First-principles data

Ru atom inserted into amorphous GeO2, charge 0, mean over cells by r²SCAN+rVV10 on r²SCAN geometries (remark: not checked against measurements; a learned potential made the glass; an electronic state is unsure; a lower path may be missing) => overall barrier to travel 10 Å from the most stable position 2.44 eV
additional tin atom in an a-C:H matrix with 36 atomic percent hydrogen, charge 0, mean over cells by DD-PBE0 on r²SCAN geometries (remark: not checked against measurements; the glass is a bond-switching model; a lower path may be missing) => overall barrier to travel 10 Å from the most stable position 3.08 eV
an extra Rh atom in amorphous Zn2SiO4, charge 0, mean over cells by PBEsol on r²SCAN geometries (remark: not checked against measurements; a learned potential made the glass; a lower path may be missing; the glass settles at the lowest site, which raises the barrier) => overall barrier to travel 10 Å from the most stable position 1.86 eV
one additional Ga atom in an amorphous SiO2 network carrying one OH group per six Si atoms, charge +1, mean over cells by r²SCAN+rVV10 on r²SCAN geometries (remark: not checked against measurements; the glass is a bond-switching model; a lower path may be missing) => overall barrier to travel 10 Å from the most stable position 1.06 eV